Computed values

single gas-phase pair of neutral P and Re atoms, classical trajectories on the repulsive branch of the lowest potential curve found, at the stated c.m. energy / scalar-relativistic ωB97M-V (remark: not checked against measurements) / momentum-transfer cross section at 100 eV: 3.98 Å² / momentum-transfer cross section at 300 eV: 2.48 Å² / momentum-transfer cross section at 1000 eV: 1.31 Å² / momentum-transfer cross section at 3000 eV: 0.667 Å²
an isolated pair of neutral B and Ga atoms, lowest electronic state found, classical scattering by the repulsive part of the potential, by centre-of-mass energy / scalar-relativistic r2SCAN (remark: not checked against measurements) / momentum-transfer cross section at 100 eV: 2.01 Å² / momentum-transfer cross section at 300 eV: 1.08 Å² / momentum-transfer cross section at 1000 eV: 0.486 Å² / momentum-transfer cross section at 3000 eV: 0.193 Å²
single gas-phase pair of neutral Mn and Te atoms, classical trajectories on the repulsive branch of the lowest potential curve found, at the stated c.m. energy / scalar-relativistic MP2 (remark: not checked against measurements; less sure, as one determinant describes the pair poorly) / momentum-transfer cross section at 100 eV: 4.55 Å² / momentum-transfer cross section at 300 eV: 2.83 Å² / momentum-transfer cross section at 1000 eV: 1.49 Å² / momentum-transfer cross section at 3000 eV: 0.783 Å²
an isolated pair of neutral Pd and Pb atoms, lowest electronic state found, classical scattering by the repulsive part of the potential, by centre-of-mass energy / scalar-relativistic Hartree-Fock (remark: not checked against measurements) / momentum-transfer cross section at 100 eV: 5.81 Å² / momentum-transfer cross section at 300 eV: 3.81 Å² / momentum-transfer cross section at 1000 eV: 2.18 Å² / momentum-transfer cross section at 3000 eV: 1.23 Å²